DFT results

We ran PBEsol on LaYO$_3$ (P$\bar{3}$m1, No. 164) ((10$\bar{1}$0) biaxial strain, ε = -0.5%) and found that its calculated minimum vertical band gap is 3.854 eV.
We ran PBEsol on LiVF$_4$ (I4$_1$md, No. 109) (+3.6% (100) biaxial strain, out-of-plane dimension fixed) and found that its net magnetic moment μ is 0.33 Bohr magnetons per atom.
When ordered Si$_{0.5}$Ge$_{0.25}$Sn$_{0.25}$ (Cm, No. 8) is calculated with LDA, the cell parameter a is 21.14 Å, the lattice constant b is 3.998 Å, the lattice parameter c is 7.050 Å, the mass density is 4.386 g/cm³, the average nearest-neighbor distance ⟨d$_{NN}$⟩ is 2.421 Å and the angle between the a and c axes of the conventional cell is 109.3 °.
We ran HSE06@PBE on InAlO$_3$ (R3c, No. 161) ((0001) biaxial strain, ε = +1%) and found that its calculated VBM–CBM gap is 3.69 eV.
We ran LDA on MnCoPdNi (Pmmm, No. 47) and found that its D(E) averaged from about 0.2 eV below to about 0.2 eV above E$_F$ is 1.405 states/eV per atom, its average electron speed at the Fermi level is 2.208 10⁵ m/s, its spin polarization near the Fermi level is -13.48 % and its maximum atom-resolved spin moment is 3.064 μB.
We ran GFN1-xTB (tight binding) on ordered Zr$_{0.25}$Ti$_{0.75}$O$_2$ (C222, No. 21) (uniaxial strain ε = +1% along [001]) and found that its atomic volume is 10.8 Å³/atom.
When Ga2AlN3 (Immm) is calculated with r2SCAN, the arithmetic mean of the Voigt and Reuss shear moduli is 181.4 GPa, the E$_{VRH}$ is 440.4 GPa, the VRH Poisson's ratio is 0.214, the v$_L$ (polycrystal) is 8.835 km s⁻¹ and the polycrystalline transverse sound velocity is 5.330 km s⁻¹.
We ran rVV10 on graphite (C) (P6$_3$/mmc, No. 194) (applied [1$\bar{1}$00]–[11$\bar{2}$0] shear of +3.38%) and found that its calculated VBM–CBM gap is 0.00 eV. In the lab, unstrained C (graphite, P63/mmc) shows a band gap of 0.0 eV (0 K).
When HfMoSi (F-43m) is calculated with PET-OMat-S (machine-learned potential) (remark: without LO-TO splitting), the ω$_{max}$(Γ) is 213 cm^-1.
When zinc-blende ZnSe is calculated with HSE06@PBE, the calculated minimum vertical band gap is 2.331 eV. In the lab, it shows a band gap of 2.7 eV (bulk).
We ran PBE on Fe$_3$Ni$_5$ (Pmm2, No. 25) ((001) biaxial strain, ε = +0.5%) and found that its cell parameter a is 2.521 Å, its lattice constant b is 7.088 Å, its lattice parameter c is 5.052 Å, its mass density is 8.480 g/cm³, its average nearest-neighbor distance ⟨d$_{NN}$⟩ is 2.489 Å and its shortest Ni nearest-neighbour distance is 2.475 Å.
We ran PBE on YTiO$_3$ (R$\bar{3}$c, No. 167) and found that its heat of formation is -3.13 eV/atom.
We ran GFN1-xTB (tight binding) on Nb$_2$WMoS$_8$ (Pmm2, No. 25) ((010) biaxial strain, ε = +2%) (remark: doubtful: it relaxed to a cell whose proportions differ from the given one's by over 8%) and found that its D(E) averaged from about 0.4 eV below to about 0.4 eV above E$_F$ is 0.515 states/eV per atom, its energy relative to the unstrained structure is 7.727 meV/atom and its mean in-plane normal stress in the tension-positive convention is 3.457 GPa.
When hexagonal BN (uniaxial strain ε = -0.8% along [1$\bar{1}$00]) is calculated with rev-vdW-DF2, the electron band mass is 0.52 m₀.
When LaFeO$_3$ (Pm$\bar{3}$m, No. 221) is calculated with PBE, the net magnetic moment μ is 0.59 Bohr magnetons per atom. Experimentally, LaFeO3 (orthorhombic perovskite, Pnma) has a saturation moment per atom of 0.0088 μB (single crystal, in a saturating field, weak ferromagnetic moment of canted antiferromagnet, bulk).
When ordered WS$_{0.5}$Se$_{1.5}$ (Pmn2$_1$, No. 31) is calculated with r2SCAN+D3(BJ), the atomic volume is 19.9 Å³/atom.
When 18H-SiC is calculated with HSE06@PBE, the calculated minimum vertical band gap is 4.172 eV. As measured, SiC (cubic, F-43m) has a smallest direct gap of 6.0 eV (300 K).
We ran r2SCAN on RuNiAl$_4$ (R$\bar{3}$m, No. 166) and found that its D(E) averaged from about 0.2 eV below to about 0.2 eV above E$_F$ is 0.525 states/eV per atom.
When LiBiO3 (R-3c) is calculated with LDA, the electron band mass is 0.43 m₀.
When YAgGe (P$\bar{6}$2m, No. 189) (uniaxial strain ε = -2% along [11$\bar{2}$0]) is calculated with PBE, the energy relative to the unstrained structure is 3.126 meV/atom and the tension-positive uniaxial stress is -2.417 GPa.
We ran LDA on matlockite-type BaFCl (P4/nmm, No. 129) (at p = 2 GPa) and found that its electron band mass is 0.50 m₀.
We ran PBEsol on Ti2Si3C5 (P3m1) (-0.5% uniaxial strain along [0001]) (remark: doubtful) and found that its static k value is 18.0.
We ran MACE-MPA-0 (machine-learned potential) on ordered Cd$_{0.4}$Zn$_{0.6}$O (R3m, No. 160) and found that its atomic volume is 14.1 Å³/atom.
We ran PBE+D3(BJ) on ZrPt$_3$Se$_8$ (P2/m, No. 10) (at p = 4 GPa) and found that its D(E) averaged from about 0.4 eV below to about 0.4 eV above E$_F$ is 0.291 states/eV per atom.